Computed values

With PET-MAD-S 1.6 (machine-learned potential), we obtain for Ta3VW4 intermetallic in #65 (remark: without LO-TO splitting) a highest phonon wavenumber at q = 0 (without LO–TO splitting) of 229 cm⁻¹. Calculations on the rubidium potassium gold phosphide RbKAuP in #11 with r2SCAN yield a ΔHf of -0.58 eV/atom. With r2SCAN, we obtain for Ga2Al2P3Sb in C2 (at 6 GPa) a mean atomic volume of 20.9 Å^3/atom. Calculations on Ni2In in Fd-3m with PBEsol yield a softest optical mode frequency at q = 0 (negative if unstable) of 78.00 cm⁻¹ and a λep of 0.448.